compound  symmetry  theory  c_V(298 K) [kJ/(kg K)]
C8H16N2O8S2  P-1  r2SCAN+rVV10  1.09
rubidium dysprosium sulfate  Pnna  DFT-r2SCAN  0.451
RuP3O9  P-1  DFT-r2SCAN  0.584
alpha-manganese sulfide  Fm-3m  DFT-r2SCAN  0.537